First-principles data

[r²SCAN+rVV10] a free-standing (101) film of 5 cation layers cut from tetragonal (P42/nmc) ZrO2, indexed on a 3.6 × 3.6 × 5.2 Å cell, at +1.5% biaxial strain, bare (remark: not checked against measurements; it may have no barrier to the lower form; only metastable): in-plane surface stress τ in the direction of the 7.30 Å cell vector (positive in tension) = 3.30 N/m, surface stress f_⊥ (perpendicular to the 7.30 Å cell edge, positive for tension) = 2.84 N/m, absolute value of the shear surface stress τ_xy with x parallel to the 7.30 Å lattice vector = 1.75 N/m